Relaxed structures from a DFT study of Al on Si's site at the Si core of the basal 90° Shockley partial in SiC (P63mc)

They can include metastable forms and reference structures, such as a clean host or a free molecule. Learned potentials proposed many of the starting structures, and made any amorphous part.

The defect in the dipole's cell (AlC448Si447, net moment 1 μB), relaxed in r2SCAN:
896
Lattice="19.5304 -20.1947 -1.4829 17.7455 20.1947 1.5496 0 0 12.3107" pbc="T T T"
C 7.011 -2.978 -0.084
Si 5.333 -2.253 -0.104
C 19.102 -17.97 -0.034
Si 20.901 -17.345 -0.035
C 20.983 -15.452 -0.011
C 15.689 -15.424 -0.013
Si 17.463 -14.801 -0.008
Si 22.776 -14.827 -0.005
C 17.499 -12.908 0.013
C 22.814 -12.922 0.022
Si 15.737 -12.274 0.015
Si 21.041 -12.286 0.02
Si 26.388 -12.314 0.045
C 10.428 -10.413 0.025
C 15.735 -10.396 0.034
C 21.051 -10.392 0.04
Si 13.963 -9.777 0.034
Si 19.272 -9.76 0.041
Si 24.619 -9.747 0.048
C 8.648 -7.949 0.006
Si 10.42 -7.355 0.038
C 31.818 -5.321 0.028
Si 6.934 -4.851 -0.033
Si 28.179 -4.582 0.031
C 33.745 -2.813 -0.004
C 28.174 -2.608 -0.004
Si 31.978 -2.157 -0.017
C 26.399 -10.398 0.05
C 13.94 -7.899 0.052
C 19.249 -7.864 0.06
C 24.615 -7.832 0.063
C 29.975 -7.83 0.051
Si 15.696 -7.258 0.061
Si 21.022 -7.23 0.065
Si 26.4 -7.177 0.064
C 10.412 -5.506 0.062
C 15.643 -5.375 0.086
C 20.965 -5.34 0.087
C 26.386 -5.262 0.079
Si 12.139 -4.818 0.085
Si 17.392 -4.727 0.09
Si 22.736 -4.691 0.09
C 12.083 -2.933 0.133
C 17.276 -2.835 0.114
C 22.605 -2.796 0.126
Si 15.481 -2.219 0.124
Si 20.791 -2.19 0.119
Si 26.205 -2.087 0.124
C 20.583 -0.303 0.133
Si 18.774 0.323 0.126
Si 10.32 -2.406 0.157
C 15.256 -0.334 0.152
Si 13.428 0.279 0.198
Si 24.051 0.371 0.193
C 25.845 -0.216 0.3
C 9.897 -0.573 0.453
C 8.309 -0.558 1.1
C 29.623 -0.197 1.312
C 4.437 -2.875 1.447
Si 7.89 -2.39 1.441
Si 2.713 -2.213 1.45
C 2.929 -0.318 1.411
Si 4.758 0.293 1.364
Si 31.412 0.384 1.433
C 4.937 2.184 1.429
Si 6.778 2.768 1.437
Si 18.245 -17.333 1.507
C 23.656 -15.472 1.53
C 18.327 -15.442 1.527
Si 14.833 -14.775 1.529
Si 20.11 -14.812 1.531
Si 7.766 -7.348 1.538
C 7.779 -5.493 1.521
C 31.003 -2.761 1.53
Si 34.674 -2.188 1.527
Si 29.207 -2.059 1.497
C 34.88 -0.292 1.492
Si 36.683 0.333 1.501
C 31.588 2.274 1.503
Si 33.361 2.882 1.514
Si 28.166 3.024 1.532
C 6.819 4.676 1.493
C 28.179 4.872 1.544
Si 29.948 5.454 1.542
C 12.207 9.776 1.55
Si 10.43 10.436 1.543
C 15.801 12.309 1.529
C 21.1 12.285 1.533
Si 17.584 12.931 1.526
Si 22.871 12.889 1.535
Si 12.243 12.971 1.528
C 17.645 14.825 1.505
C 22.908 14.765 1.511
Si 14.102 15.482 1.503
Si 19.435 15.452 1.5
C 19.555 17.35 1.468
Si 17.812 17.995 1.47
C 14.856 -12.894 1.55
C 20.15 -12.914 1.555
C 25.487 -12.946 1.576
Si 13.092 -12.269 1.552
Si 18.383 -12.282 1.556
Si 23.712 -12.295 1.566
C 13.087 -10.404 1.569
C 18.387 -10.394 1.575
C 23.725 -10.39 1.582
Si 11.313 -9.804 1.567
Si 16.613 -9.764 1.577
Si 21.942 -9.754 1.583
Si 27.291 -9.748 1.593
C 11.301 -7.944 1.577
C 16.587 -7.875 1.597
C 21.927 -7.851 1.601
C 27.297 -7.822 1.599
Si 13.053 -7.296 1.593
Si 18.351 -7.242 1.602
Si 23.707 -7.208 1.604
Si 29.08 -7.174 1.587
C 13.018 -5.423 1.62
C 18.293 -5.355 1.625
C 23.665 -5.309 1.624
C 29.095 -5.239 1.575
Si 9.542 -4.916 1.602
Si 14.752 -4.751 1.629
Si 20.052 -4.713 1.63
Si 30.925 -4.664 1.562
Si 25.447 -4.644 1.626
C 10.51 2.085 1.648
C 15.939 2.202 1.65
C 21.248 2.23 1.645
C 26.431 2.394 1.64
Si 12.305 2.769 1.647
Si 17.702 2.837 1.639
Si 22.984 2.879 1.644
C 12.237 4.672 1.604
C 17.615 4.726 1.611
C 22.92 4.764 1.611
Si 8.626 5.287 1.56
Si 14.021 5.331 1.603
Si 19.379 5.365 1.607
Si 24.66 5.439 1.598
C 8.636 7.218 1.554
C 13.992 7.238 1.578
C 19.34 7.258 1.583
C 24.642 7.307 1.579
C 29.954 7.322 1.56
Si 12.204 7.863 1.569
Si 17.558 7.88 1.578
Si 22.867 7.898 1.58
Si 28.18 7.925 1.564
C 17.551 9.771 1.557
C 22.856 9.769 1.563
Si 15.776 10.407 1.55
Si 21.088 10.399 1.556
Si 26.397 10.383 1.566
C 9.557 -3.086 1.667
C 14.65 -2.859 1.661
C 19.928 -2.82 1.655
C 25.352 -2.743 1.676
Si 12.867 -2.26 1.681
Si 18.124 -2.202 1.655
Si 23.484 -2.161 1.664
C 17.922 -0.316 1.667
C 23.218 -0.278 1.715
Si 16.108 0.309 1.681
Si 21.419 0.338 1.678
C 12.578 -0.377 1.764
Si 10.706 0.186 1.892
Si 26.62 0.546 1.878
Si 7.492 0.208 2.747
Si 28.829 0.546 2.811
C 5.619 -0.359 2.875
C 19.1 -17.97 3.044
Si 20.9 -17.345 3.043
Si 6.934 -4.851 3.045
C 7.011 -2.978 2.993
Si 5.333 -2.253 2.974
C 32.236 -0.265 2.984
Si 2.071 0.321 2.959
Si 34.034 0.348 3.025
C 7.685 2.105 2.967
C 2.239 2.213 2.982
C 29.009 2.394 3.047
Si 4.055 2.826 2.976
Si 30.767 2.944 3.047
Si 5.93 5.333 3.033
C 14.979 14.839 3.045
C 20.29 14.808 3.044
Si 22.07 15.423 3.04
Si 16.78 15.464 3.04
C 16.899 17.363 3.015
C 20.982 -15.452 3.067
C 15.688 -15.425 3.064
Si 17.462 -14.801 3.069
Si 22.776 -14.827 3.073
C 17.498 -12.908 3.091
C 22.814 -12.922 3.099
Si 15.736 -12.275 3.092
Si 21.041 -12.286 3.098
Si 26.388 -12.315 3.122
C 10.428 -10.414 3.103
C 15.735 -10.396 3.111
C 21.051 -10.391 3.117
C 26.398 -10.399 3.128
Si 13.963 -9.777 3.112
Si 19.272 -9.759 3.118
Si 24.619 -9.747 3.126
C 8.648 -7.95 3.083
C 13.94 -7.9 3.13
C 19.249 -7.864 3.138
C 24.615 -7.831 3.141
C 29.975 -7.829 3.127
Si 10.42 -7.355 3.116
Si 15.696 -7.258 3.139
Si 21.022 -7.23 3.143
Si 26.4 -7.179 3.141
C 10.412 -5.506 3.14
C 31.815 -5.32 3.103
Si 28.179 -4.581 3.11
C 33.738 -2.813 3.07
C 28.171 -2.604 3.076
Si 31.968 -2.155 3.055
C 34.205 2.239 3.05
Si 9.545 2.692 3.139
C 9.528 4.626 3.118
C 14.936 4.709 3.148
C 25.544 4.837 3.136
C 30.812 4.817 3.074
Si 11.321 5.296 3.133
Si 16.71 5.353 3.145
Si 22.028 5.385 3.145
Si 27.299 5.47 3.092
C 11.311 7.219 3.11
C 16.672 7.251 3.12
C 21.995 7.27 3.122
C 27.294 7.33 3.101
Si 9.53 7.864 3.094
Si 14.885 7.872 3.114
Si 20.219 7.885 3.119
Si 25.519 7.917 3.114
C 9.537 9.786 3.082
C 14.883 9.771 3.093
C 20.207 9.769 3.098
C 25.511 9.776 3.107
Si 13.105 10.414 3.086
Si 18.438 10.404 3.092
Si 23.737 10.389 3.099
C 13.129 12.326 3.069
C 18.458 12.3 3.069
C 23.739 12.261 3.079
Si 14.921 12.943 3.065
Si 20.234 12.919 3.068
C 15.643 -5.375 3.163
C 20.966 -5.339 3.164
C 26.384 -5.259 3.154
Si 12.139 -4.818 3.163
Si 17.391 -4.727 3.168
Si 22.737 -4.693 3.17
C 12.083 -2.933 3.211
C 17.274 -2.835 3.192
C 22.616 -2.799 3.199
Si 10.32 -2.406 3.234
Si 15.48 -2.219 3.202
Si 20.79 -2.189 3.195
Si 26.222 -2.079 3.204
C 15.256 -0.333 3.23
C 20.575 -0.303 3.213
Si 18.77 0.322 3.205
C 13.246 2.17 3.199
C 18.605 2.215 3.183
C 23.865 2.263 3.189
Si 15.02 2.818 3.184
Si 20.356 2.852 3.179
Si 25.566 2.976 3.172
C 20.275 4.738 3.151
Si 13.428 0.279 3.276
Si 24.042 0.37 3.266
C 25.837 -0.218 3.37
C 9.897 -0.573 3.53
C 8.309 -0.558 4.178
C 29.619 -0.201 4.385
Si 4.759 0.293 4.442
C 4.437 -2.875 4.525
Si 7.89 -2.39 4.519
Si 2.714 -2.213 4.528
C 2.93 -0.318 4.489
Si 31.405 0.384 4.504
C 4.937 2.184 4.506
Si 6.778 2.768 4.515
C 19.556 17.35 4.546
Si 17.812 17.995 4.548
C 18.003 19.892 4.523
Si 18.243 -17.333 4.585
C 23.656 -15.472 4.608
C 18.326 -15.442 4.605
Si 14.832 -14.776 4.606
Si 20.109 -14.812 4.609
C 14.856 -12.894 4.628
C 20.15 -12.914 4.632
Si 13.091 -12.27 4.629
Si 18.383 -12.282 4.633
Si 23.712 -12.295 4.644
C 13.087 -10.405 4.646
Si 11.313 -9.804 4.644
Si 7.767 -7.348 4.616
C 7.779 -5.493 4.599
C 29.095 -5.241 4.65
Si 30.924 -4.665 4.638
C 31 -2.763 4.606
Si 34.67 -2.188 4.602
Si 29.205 -2.064 4.58
C 34.87 -0.292 4.573
Si 36.679 0.333 4.581
C 31.585 2.273 4.579
Si 33.359 2.882 4.59
Si 28.164 3.024 4.601
C 6.819 4.676 4.571
C 28.178 4.871 4.62
Si 8.626 5.287 4.638
Si 29.948 5.453 4.617
C 8.636 7.218 4.632
C 29.954 7.321 4.638
Si 12.204 7.863 4.647
Si 28.18 7.924 4.642
C 12.207 9.776 4.627
C 17.551 9.771 4.634
C 22.856 9.769 4.64
Si 10.43 10.436 4.62
Si 15.777 10.406 4.628
Si 21.088 10.398 4.633
Si 26.397 10.383 4.644
C 15.801 12.309 4.607
C 21.1 12.285 4.611
Si 17.585 12.931 4.604
Si 22.871 12.889 4.612
Si 12.243 12.971 4.604
C 17.646 14.824 4.583
C 22.908 14.765 4.588
Si 14.1 15.482 4.579
Si 19.436 15.452 4.578
C 25.487 -12.946 4.654
C 18.387 -10.395 4.653
C 23.724 -10.39 4.66
Si 16.613 -9.764 4.654
Si 21.942 -9.754 4.66
Si 27.291 -9.749 4.67
C 11.301 -7.944 4.655
C 16.587 -7.875 4.674
C 21.927 -7.851 4.679
C 27.297 -7.824 4.676
Si 13.053 -7.296 4.671
Si 18.351 -7.242 4.68
Si 23.707 -7.209 4.684
Si 29.08 -7.176 4.664
C 13.018 -5.423 4.698
C 18.293 -5.355 4.702
C 23.664 -5.31 4.703
Si 9.542 -4.916 4.68
Si 14.752 -4.751 4.707
Si 20.052 -4.714 4.708
Si 25.447 -4.647 4.704
C 9.557 -3.086 4.744
C 14.65 -2.859 4.739
C 19.928 -2.821 4.73
C 25.352 -2.746 4.727
Si 18.123 -2.202 4.732
Si 23.484 -2.163 4.743
C 17.921 -0.316 4.747
C 10.51 2.085 4.726
C 15.939 2.202 4.728
C 21.249 2.23 4.723
C 26.429 2.395 4.71
Si 12.305 2.769 4.725
Si 17.701 2.837 4.718
Si 22.984 2.88 4.719
C 12.237 4.671 4.682
C 17.615 4.726 4.689
C 22.92 4.764 4.688
Si 14.021 5.331 4.681
Si 19.379 5.365 4.685
Si 24.661 5.436 4.673
C 13.992 7.238 4.656
C 19.339 7.258 4.661
C 24.643 7.305 4.656
Si 17.558 7.879 4.656
Si 22.868 7.897 4.657
Si 12.867 -2.26 4.759
C 12.578 -0.377 4.842
C 23.216 -0.279 4.791
Si 16.108 0.309 4.76
Si 21.416 0.338 4.756
Si 26.611 0.548 4.937
Si 10.706 0.186 4.97
Si 7.492 0.208 5.825
Si 28.814 0.548 5.867
C 5.619 -0.359 5.952
Si 2.072 0.321 6.036
C 7.685 2.105 6.045
C 19.1 -17.97 6.121
Si 20.9 -17.345 6.12
C 20.982 -15.452 6.144
C 15.686 -15.425 6.142
Si 17.462 -14.801 6.147
Si 6.935 -4.851 6.123
C 7.011 -2.978 6.071
C 33.739 -2.811 6.144
Si 5.333 -2.253 6.051
Si 31.969 -2.159 6.131
C 32.21 -0.264 6.069
Si 34.026 0.35 6.108
C 2.239 2.213 6.059
C 34.199 2.239 6.129
C 29.007 2.391 6.119
Si 4.055 2.826 6.053
Si 30.765 2.945 6.12
Si 5.93 5.332 6.111
C 13.128 12.326 6.146
C 18.458 12.3 6.147
Si 14.92 12.943 6.142
Si 20.234 12.919 6.145
C 14.978 14.84 6.121
C 20.29 14.808 6.122
Si 22.07 15.423 6.118
Si 16.779 15.465 6.117
C 16.896 17.364 6.091
Si 22.776 -14.827 6.151
C 17.498 -12.909 6.168
C 22.814 -12.922 6.177
Si 15.736 -12.275 6.17
Si 21.041 -12.286 6.175
Si 26.388 -12.314 6.2
C 10.429 -10.414 6.18
C 15.735 -10.397 6.189
C 21.051 -10.392 6.194
C 26.399 -10.398 6.206
Si 13.963 -9.777 6.189
Si 19.272 -9.76 6.196
Si 24.619 -9.748 6.203
C 8.648 -7.95 6.161
C 13.94 -7.9 6.207
C 19.249 -7.864 6.215
C 24.615 -7.834 6.218
C 29.975 -7.831 6.203
Si 10.42 -7.355 6.193
Si 15.696 -7.258 6.216
Si 21.022 -7.231 6.221
Si 26.4 -7.18 6.218
C 10.412 -5.506 6.217
C 15.643 -5.375 6.241
C 20.965 -5.34 6.241
C 26.384 -5.266 6.228
C 31.816 -5.32 6.179
Si 12.139 -4.818 6.24
Si 17.392 -4.727 6.246
Si 28.178 -4.588 6.189
C 28.171 -2.614 6.155
Si 9.545 2.692 6.216
Si 25.567 2.979 6.24
C 9.528 4.626 6.196
C 14.936 4.709 6.226
C 20.276 4.738 6.228
C 25.545 4.837 6.213
C 30.811 4.816 6.151
Si 11.321 5.296 6.21
Si 16.71 5.353 6.222
Si 22.029 5.385 6.222
Si 27.301 5.469 6.17
C 11.311 7.219 6.188
C 16.672 7.252 6.198
C 21.996 7.27 6.199
C 27.295 7.328 6.18
Si 9.53 7.864 6.171
Si 14.885 7.872 6.192
Si 20.219 7.885 6.196
Si 25.519 7.915 6.191
C 9.537 9.785 6.159
C 14.883 9.771 6.17
C 20.207 9.768 6.176
C 25.511 9.775 6.184
Si 13.105 10.415 6.163
Si 18.438 10.404 6.169
Si 23.737 10.388 6.176
C 23.739 12.261 6.157
Si 22.736 -4.693 6.25
C 12.083 -2.933 6.288
C 17.276 -2.835 6.27
C 22.606 -2.798 6.273
Si 10.32 -2.406 6.312
Si 15.481 -2.219 6.28
Si 20.79 -2.19 6.271
Si 26.206 -2.103 6.283
C 15.256 -0.334 6.308
C 20.579 -0.303 6.294
Si 18.772 0.322 6.285
Si 24.032 0.374 6.34
C 13.246 2.17 6.277
C 18.606 2.215 6.261
C 23.867 2.265 6.266
Si 15.02 2.817 6.261
Si 20.357 2.851 6.257
C 25.836 -0.222 6.435
Si 13.428 0.279 6.354
C 9.897 -0.573 6.608
C 8.309 -0.558 7.256
C 29.537 -0.2 7.478
Si 4.759 0.293 7.519
C 4.437 -2.875 7.602
Si 7.89 -2.39 7.597
Si 2.713 -2.213 7.605
C 2.93 -0.318 7.566
C 34.874 -0.292 7.646
Si 31.395 0.398 7.594
C 4.937 2.184 7.584
Si 6.778 2.768 7.593
C 6.82 4.676 7.649
C 19.555 17.35 7.624
Si 17.811 17.995 7.624
C 18.004 19.891 7.599
Si 18.244 -17.333 7.662
C 23.656 -15.472 7.686
C 18.326 -15.442 7.682
Si 14.832 -14.776 7.685
Si 20.11 -14.812 7.687
C 14.855 -12.895 7.706
C 20.15 -12.914 7.71
C 25.488 -12.946 7.731
Si 13.091 -12.269 7.708
Si 18.383 -12.282 7.711
Si 23.712 -12.295 7.722
C 13.087 -10.405 7.724
C 18.387 -10.395 7.73
C 23.724 -10.39 7.738
Si 11.313 -9.804 7.722
Si 16.613 -9.764 7.732
Si 21.941 -9.756 7.738
Si 27.291 -9.746 7.749
C 11.301 -7.944 7.733
Si 7.767 -7.348 7.693
Si 13.054 -7.296 7.748
Si 29.081 -7.176 7.74
C 7.779 -5.493 7.676
C 29.099 -5.251 7.724
Si 30.925 -4.665 7.713
C 31.015 -2.757 7.673
Si 34.67 -2.188 7.679
Si 29.211 -2.094 7.668
Si 36.681 0.333 7.656
C 31.575 2.278 7.659
Si 33.358 2.884 7.67
Si 28.17 3.019 7.676
C 28.18 4.865 7.699
Si 8.627 5.287 7.716
Si 29.948 5.452 7.695
C 8.636 7.218 7.71
C 13.992 7.238 7.734
C 19.34 7.258 7.738
C 24.643 7.304 7.734
C 29.954 7.32 7.716
Si 12.204 7.863 7.724
Si 17.558 7.88 7.734
Si 22.868 7.897 7.735
Si 28.18 7.924 7.719
C 12.207 9.776 7.705
C 17.551 9.771 7.712
C 22.857 9.768 7.718
Si 10.43 10.435 7.697
Si 15.776 10.407 7.706
Si 21.088 10.398 7.711
Si 26.397 10.383 7.721
C 15.801 12.309 7.684
C 21.1 12.284 7.689
Si 17.585 12.931 7.682
Si 22.871 12.889 7.69
Si 12.242 12.971 7.681
C 17.645 14.825 7.66
C 22.908 14.765 7.666
Si 14.1 15.483 7.656
Si 19.435 15.452 7.655
C 16.587 -7.875 7.752
C 21.925 -7.855 7.756
C 27.296 -7.82 7.755
Si 18.351 -7.243 7.758
Si 23.704 -7.211 7.761
C 13.018 -5.423 7.775
C 18.293 -5.355 7.78
C 23.659 -5.321 7.78
Si 9.542 -4.916 7.758
Si 14.752 -4.752 7.785
Si 20.053 -4.714 7.786
Si 25.437 -4.64 7.773
C 9.557 -3.086 7.822
C 14.651 -2.859 7.817
C 19.932 -2.821 7.809
C 25.309 -2.778 7.751
Si 12.868 -2.26 7.837
Si 18.127 -2.203 7.811
Si 23.502 -2.174 7.813
C 17.922 -0.316 7.825
Si 16.108 0.308 7.838
Si 21.427 0.336 7.837
C 10.51 2.085 7.804
C 15.939 2.202 7.805
C 21.252 2.23 7.8
C 26.437 2.394 7.782
Si 12.305 2.769 7.803
Si 17.702 2.837 7.795
Si 22.986 2.885 7.799
C 12.237 4.672 7.759
C 17.615 4.726 7.766
C 22.921 4.767 7.764
Si 14.021 5.331 7.759
Si 19.379 5.366 7.762
Si 24.663 5.435 7.752
C 12.577 -0.377 7.919
C 23.236 -0.279 7.875
Si 10.706 0.186 8.047
Si 26.533 0.561 7.986
Si 7.492 0.208 8.902
C 5.619 -0.359 9.03
Si 28.89 0.555 9.031
C 7.011 -2.978 9.149
Si 5.333 -2.253 9.129
C 32.223 -0.263 9.137
Si 2.072 0.321 9.113
C 7.685 2.105 9.122
C 2.239 2.213 9.136
Si 4.055 2.826 9.131
C 19.101 -17.97 9.198
Si 20.901 -17.345 9.197
C 20.982 -15.452 9.222
C 15.688 -15.424 9.22
Si 17.463 -14.801 9.225
Si 22.776 -14.827 9.228
C 17.498 -12.908 9.246
Si 15.736 -12.275 9.248
C 8.648 -7.95 9.239
Si 6.934 -4.851 9.2
C 33.74 -2.811 9.225
C 28.284 -2.652 9.225
Si 31.97 -2.159 9.211
Si 34.032 0.349 9.179
C 34.201 2.239 9.205
C 28.994 2.39 9.211
Si 30.768 2.947 9.21
C 30.807 4.816 9.231
Si 5.93 5.333 9.189
Si 27.302 5.47 9.249
Si 9.53 7.865 9.249
C 9.537 9.787 9.237
C 14.883 9.771 9.248
Si 13.105 10.415 9.241
Si 18.438 10.404 9.247
C 13.128 12.327 9.223
C 18.458 12.3 9.225
C 23.739 12.261 9.234
Si 14.92 12.944 9.219
Si 20.234 12.919 9.223
C 14.977 14.841 9.199
C 20.29 14.808 9.199
Si 22.07 15.423 9.196
Si 16.779 15.465 9.195
C 16.896 17.364 9.169
C 22.814 -12.922 9.255
Si 21.041 -12.287 9.253
Si 26.389 -12.314 9.278
C 10.428 -10.413 9.258
C 15.735 -10.396 9.266
C 21.051 -10.393 9.273
C 26.399 -10.398 9.284
Si 13.963 -9.777 9.267
Si 19.272 -9.76 9.274
Si 24.62 -9.746 9.281
C 13.94 -7.9 9.285
C 19.248 -7.864 9.293
C 24.616 -7.831 9.296
C 29.975 -7.829 9.282
Si 10.42 -7.355 9.271
Si 15.696 -7.258 9.294
Si 21.022 -7.231 9.298
Si 26.4 -7.167 9.297
C 10.412 -5.506 9.295
C 15.643 -5.375 9.319
C 20.965 -5.34 9.32
C 31.815 -5.317 9.258
C 26.386 -5.246 9.31
Si 12.139 -4.818 9.318
Si 17.392 -4.728 9.323
Si 22.739 -4.695 9.326
Si 28.2 -4.578 9.265
C 17.276 -2.835 9.347
C 18.608 2.215 9.338
C 23.866 2.277 9.344
Si 9.545 2.693 9.294
Si 15.02 2.817 9.339
Si 20.359 2.851 9.334
Si 25.573 2.975 9.34
C 9.528 4.626 9.273
C 14.936 4.709 9.304
C 20.277 4.738 9.306
C 25.549 4.835 9.29
Si 11.32 5.296 9.288
Si 16.71 5.353 9.3
Si 22.03 5.385 9.301
C 11.311 7.219 9.265
C 16.672 7.252 9.276
C 21.996 7.27 9.277
C 27.296 7.329 9.256
Si 14.885 7.872 9.269
Si 20.219 7.885 9.274
Si 25.52 7.916 9.268
C 20.207 9.768 9.253
C 25.511 9.775 9.262
Si 23.737 10.388 9.254
C 12.083 -2.933 9.366
C 22.623 -2.801 9.355
Si 10.32 -2.406 9.39
Si 15.482 -2.219 9.358
Si 20.8 -2.192 9.35
Al 26.275 -2.115 9.359
C 15.256 -0.334 9.385
C 20.583 -0.305 9.37
Si 13.428 0.279 9.431
Si 18.774 0.322 9.361
Si 24.065 0.393 9.421
C 13.246 2.17 9.354
C 25.903 -0.141 9.537
C 9.897 -0.573 9.685
C 8.309 -0.558 10.333
C 2.93 -0.318 10.643
C 29.625 -0.206 10.562
Si 4.759 0.293 10.597
Si 18.245 -17.332 10.74
C 4.437 -2.875 10.68
Si 7.89 -2.39 10.674
Si 2.713 -2.213 10.683
Si 29.23 -2.084 10.728
C 34.876 -0.292 10.722
Si 36.682 0.333 10.733
Si 31.422 0.388 10.675
C 4.937 2.184 10.661
C 31.585 2.276 10.737
Si 6.778 2.768 10.67
Si 33.362 2.884 10.748
C 6.82 4.676 10.726
C 17.645 14.825 10.737
C 22.908 14.765 10.744
Si 14.1 15.484 10.735
Si 19.435 15.452 10.733
C 19.555 17.35 10.701
Si 17.811 17.995 10.702
C 18.005 19.891 10.676
C 23.656 -15.472 10.763
C 18.327 -15.441 10.76
Si 14.834 -14.774 10.764
Si 20.11 -14.812 10.764
C 14.857 -12.893 10.784
C 20.15 -12.914 10.788
C 25.488 -12.946 10.809
Si 13.092 -12.269 10.786
Si 18.383 -12.282 10.789
Si 23.712 -12.294 10.799
C 13.088 -10.404 10.802
C 18.387 -10.394 10.808
C 23.725 -10.39 10.815
Si 11.313 -9.804 10.8
Si 16.613 -9.764 10.81
Si 21.942 -9.755 10.816
Si 27.291 -9.746 10.825
C 11.301 -7.943 10.81
C 16.587 -7.875 10.83
C 21.926 -7.854 10.834
C 27.297 -7.819 10.832
Si 7.766 -7.348 10.771
Si 13.054 -7.296 10.826
Si 18.351 -7.242 10.835
Si 23.706 -7.209 10.838
Si 29.081 -7.175 10.822
C 7.779 -5.493 10.754
C 29.101 -5.248 10.811
Si 9.542 -4.916 10.835
Si 30.929 -4.665 10.798
C 31.025 -2.763 10.773
Si 34.672 -2.188 10.759
Si 28.162 3.033 10.78
C 12.237 4.672 10.837
C 17.615 4.726 10.844
C 22.921 4.766 10.844
C 28.181 4.876 10.778
Si 8.627 5.287 10.793
Si 14.021 5.331 10.836
Si 19.379 5.366 10.84
Si 24.663 5.436 10.831
Si 29.949 5.456 10.777
C 8.636 7.218 10.787
C 13.992 7.239 10.811
C 19.34 7.259 10.816
C 24.644 7.304 10.811
C 29.955 7.323 10.794
Si 12.204 7.863 10.802
Si 17.558 7.88 10.811
Si 22.868 7.897 10.812
Si 28.18 7.925 10.797
C 12.207 9.776 10.783
C 17.551 9.771 10.79
C 22.856 9.768 10.796
Si 10.43 10.437 10.775
Si 15.776 10.407 10.783
Si 21.088 10.398 10.789
Si 26.397 10.383 10.799
C 15.801 12.309 10.762
C 21.1 12.285 10.766
Si 17.584 12.932 10.759
Si 22.871 12.889 10.768
Si 12.241 12.972 10.759
C 13.018 -5.423 10.853
C 18.293 -5.355 10.858
C 23.66 -5.318 10.857
Si 14.752 -4.752 10.862
Si 20.053 -4.714 10.863
Si 25.438 -4.631 10.869
C 9.557 -3.086 10.9
C 14.651 -2.859 10.894
C 19.933 -2.821 10.886
Si 12.868 -2.26 10.915
Si 18.127 -2.203 10.887
Si 23.502 -2.173 10.906
C 17.922 -0.316 10.901
C 23.243 -0.279 10.944
Si 16.108 0.308 10.915
Si 21.431 0.338 10.908
C 10.51 2.085 10.881
C 15.939 2.202 10.883
C 21.252 2.23 10.878
C 26.433 2.416 10.89
Si 12.304 2.769 10.88
Si 17.702 2.837 10.872
Si 22.986 2.884 10.879
C 25.305 -2.768 10.964
C 12.577 -0.377 10.997
Si 10.706 0.186 11.125
Si 26.623 0.57 11.129
Si 7.492 0.208 11.98
C 5.619 -0.359 12.108
Si 28.833 0.551 12.062
C 32.241 -0.265 12.22
Si 2.072 0.321 12.191
C 7.685 2.105 12.2
C 2.24 2.213 12.214
Si 4.055 2.826 12.209
C 16.897 17.363 12.247
Si 34.039 0.349 12.259
C 34.205 2.239 12.283
C 29.014 2.398 12.285
Si 30.77 2.948 12.287
C 30.813 4.819 12.309
Si 5.93 5.333 12.266
Si 27.299 5.473 12.329
C 11.311 7.219 12.343
C 27.295 7.331 12.335
Si 9.53 7.865 12.327
Si 14.885 7.872 12.347
Si 25.519 7.916 12.347
C 9.537 9.787 12.315
C 14.883 9.772 12.325
C 20.207 9.769 12.331
C 25.511 9.776 12.339
Si 13.105 10.415 12.319
Si 18.438 10.404 12.325
Si 23.737 10.389 12.332
C 13.128 12.327 12.301
C 18.458 12.3 12.302
C 23.739 12.261 12.312
Si 14.92 12.943 12.297
Si 20.234 12.919 12.301
C 14.977 14.841 12.277
C 20.289 14.808 12.277
Si 22.07 15.423 12.273
Si 16.779 15.465 12.273
C 13.246 2.17 12.432
C 18.607 2.215 12.415
C 23.867 2.265 12.424
Si 9.545 2.693 12.372
Si 15.02 2.818 12.416
Si 20.358 2.851 12.411
Si 25.565 2.984 12.417
C 9.528 4.626 12.351
C 14.936 4.709 12.381
C 20.276 4.738 12.383
C 25.543 4.843 12.374
Si 11.32 5.296 12.366
Si 16.71 5.353 12.377
Si 22.029 5.385 12.379
C 16.672 7.252 12.353
C 21.996 7.271 12.355
Si 20.219 7.885 12.352
C 18.005 19.892 13.754
